{"formula": "adsorbate-free Cu(111)", "case": "O atom (in C4H10AlO; bonded to C and Al, and to Cu of the surface) of the adsorbed product of the step AlMe2(OiPr) → AlMe(OiPr)* + Me*, coverage 1.14 per nm²", "xc": "RPBE ΔSCF on r²SCAN+rVV10 geometries", "remark": "its lab check passed, but had no case like this; the product may have lower forms", "core-level O 1s binding energy (from the Fermi level, calibrated to one measured line) [eV]": 531.05}